DFT results

evGW@r2SCAN gives Cu2MgSiSe2Te2 [Fmm2] a calculated smallest direct gap of 1.379 eV.
PBEsol on HSE06 bands with spin–orbit coupling gives Y2InAlN4 [P3m1] an electron mobility at 300 K (mean over directions) of 472.6 cm²/(V s), an electron mobility at 300 K (in the basal plane) of 561.0 cm²/(V s), an electron mobility at 300 K (along c) of 296.0 cm²/(V s), a hole mobility at 300 K (mean over directions) of 17.72 cm²/(V s), a hole mobility at 300 K (in the basal plane) of 26.57 cm²/(V s) and a hole mobility at 300 K (along c) of 0.015 cm²/(V s).
GGA-PBEsol predicts that A15 V3Ga has a formation energy of -0.2 eV per atom.
r²SCAN predicts that ZnCd5S4Se2 [Cm, no. 8] has a static dielectric constant of 9.
rMS-RPBEl gives HfNi5 [F-43m, no. 216] (remark: doubtful: the cells may be in different spin or electronic states, so their differences needn't come from the stated change) a density of states within about 0.2 eV of the Fermi level of 0.797 states/eV per atom.
GGA-PBEsol gives NiSi2 [Fm-3m] a lowest optical phonon at the zone centre (negative if imaginary) of 310.3 cm⁻¹.
optB88-vdW predicts that Pb2TeBr2 [R-3m, no. 166] has a volume of 36 Å³ per atom.
HISS predicts that Pb4MgSe2Te3 [R3m] has a calculated smallest direct gap of 1.266 eV and a hole mass (harmonic mean over directions) of 0.171 m_e.
r²SCAN gives Cu2HgSnSe2Te2 [Fmm2, no. 42] (+0.5% uniaxial strain along [010]) a longest distance from Cu to its first shell of neighbours of 2.563 Å and a mean transverse strain of -0.166 %.
r²SCAN gives LaMoN3 [Pmc2_1, no. 26] (+0.8% uniaxial strain along [010]) a longest distance from Mo to its first shell of neighbours of 2.002 Å.
LAK predicts that face-centered cubic Ag has a density of states within about 0.2 eV of the Fermi level of 0.275 states/eV per atom, a mean Fermi velocity of 14.41 10⁵ m/s, a Drude plasma energy (mean over directions) of 8.984 eV and a resistivity times mean free path, ρλ (mean over directions) of 9.026 10⁻¹⁶ Ω m². As measured, it has a plasma energy of 9.12 eV (Drude model).
HSE gives In2AlAs3 [Cmc2_1, no. 36] a calculated band gap of 1.2 eV.
PET-OMAD-S (machine-learned potential) gives Cs2BaCd2Se4 [C2/m, no. 12] a volume of 34 Å³ per atom.
rSCAN gives SrMg2PAs [P3m1, no. 156] (remark: doubtful: it includes the strain energy of another functional's geometry) a formation energy of -1.2 eV per atom.
GGA-PBEsol gives Ba2CaSnTe4 [P2/m, no. 10] a volume of 36 Å³ per atom.
GGA-PBEsol gives SrAl4S7 [C2/c, no. 15] a formation energy of -1.3 eV per atom.
rVV10 predicts that Ti2Nb2SeS [Imma, no. 74] (+1.12% shear strain between [010] and [001]) has a density of states within about 0.4 eV of the Fermi level of 0.670 states/eV per atom, an energy relative to the unstrained cell of 0.201 meV/atom and a shear stress of 0.315 GPa.
r²SCAN gives BaMgB2O5 [C2, no. 5] (+1% biaxial strain in the (100) plane, other dimensions held) (remark: without LO-TO splitting) a highest zone-center phonon of 1370 cm⁻¹.
r²SCAN predicts that Zn3MoO6 [R-3] has a volume of 11 Å³ per atom.
MS0 predicts that Cs2TaNbO6 [Imm2, no. 44] (remark: doubtful: it includes the strain energy of another functional's geometry) has a formation energy of -2.6 eV per atom.
GGA-PBEsol gives Ru2AlSi [Fm-3m] a formation energy of -0.7 eV per atom.
GGA-PBEsol gives Ta3NbW2Ag2 [Pmm2, no. 25] a volume of 17 Å³ per atom.
SevenNet-0 (machine-learned potential) gives Sr2CaO3 [P-3m1, no. 164] a highest zone-centre vibration of the computed cell of 418.1 cm⁻¹.
GGA-PBEsol predicts that Sc2In2Al3N7 [R3m] has an electron effective mass of 0.53 electron masses.
MS-PBEl predicts that Pt2AgB [Cmmm] (remark: doubtful: it includes the strain energy of another functional's geometry) has a formation energy of 0.0 eV per atom.
optB88-vdW predicts that Si2CGe [P-4m2, no. 115] (-1.5% uniaxial strain along [100]) has a density of states within about 0.2 eV of the Fermi level of 0.063 states/eV per atom.
GGA-PBEsol gives Ba4Ca3ScSb4 [I-42m, no. 121] a calculated band gap of 0.0 eV.
HSE06+D3(BJ) gives BiInSb2S6 [R3m, no. 160] a calculated smallest direct gap of 0.968 eV.
HSE predicts that CsRbMg2As2 [P4mm, no. 99] (on the lattice of CsRbMg2P2) has a calculated smallest direct gap of 2.151 eV.
PBEsol+D3(BJ) gives Li2TlBiI4Br2 [P1, no. 1] a formation energy of -1.3 eV per atom.
vdW-DF-cx gives Y3RuZn2 [P4/mmm, no. 123] a formation energy of -0.4 eV per atom.
HSE predicts that Lu3AgO6 [P2/m, no. 10] has an electron effective mass of 0.88 electron masses.